Comparing methods with experiment: density

### FeSO4 (Cmcm)
| source | value | notes |
|---|---|---|
| PBEsol | 3.784 g/cm³ | calculated |
| expt. | 3.65 g/cm³ | α, CrVO4 type, powder, X-ray density |

### monoclinic Li2SO4
| source | value | notes |
|---|---|---|
| HSE06 | 2.21 g/cm³ | calculated |
| r²SCAN+rVV10 | 2.28 g/cm³ | calculated |
| r2SCAN | 2.24 g/cm³ | calculated |
| PBE | 2.148 g/cm³ | calculated |
| expt. | 2.22 g/cm³ | monoclinic |

### Ag2F (P-3m1)
| source | value | notes |
|---|---|---|
| LDA | 9.488 g/cm³ | calculated |
| expt. | 8.57 g/cm³ | - |

### Al5O6(BO3) (Cmc21)
| source | value | notes |
|---|---|---|
| derived from the RPA on the volume (on r²SCAN's orbitals) | 2.901 g/cm³ | calculated |
| r2SCAN | 2.94 g/cm³ | calculated |
| B3LYP | 2.9 g/cm³ | calculated |
| HSE06 | 2.94 g/cm³ | calculated |
| r²SCAN+rVV10 | 2.95 g/cm³ | calculated |
| expt. | 2.92 g/cm³ | ceramic, 99% dense |